First-principles data

compound, system, method, result
"stepped (0001) surface of 4H-SiC (bilayer step height), all other surface sites capped by H", "reaction C3H8(g) → CH(CH3)2* + H* (dissociative adsorption; CH(CH3)2 goes to the Si atom and H to the C atom) at an atom of a step's edge and the lower terrace's nearest (bare C and bare Si), 2.62 nm² surface cell", r2SCAN+rVV10, "R(C-Si) in the transition-state geometry, new bond 2.32 Å; R(H-C) in the transition-state geometry, new bond 1.76 Å; d(C–H) at the TS (bond cleaved) 1.34 Å; lower bound on the TS imaginary frequency 1138 cm⁻¹"
otherwise H-covered Si(001)-2×1 with rebonded SB steps, "reaction C2H2(g) → C2H2* (addition to dangling bonds; one C atom bonds to each site) at two neighbouring rebonded atoms at a step's foot (bare Si and bare Si), 4.73 nm² cell", r2SCAN+rVV10, "TS bond distance C-Si, shorter of the two bonds formed in the reaction 1.92 Å; TS bond distance C-Si, longer of the two bonds formed in the reaction 3.14 Å; lower bound on the TS imaginary frequency 470 cm⁻¹"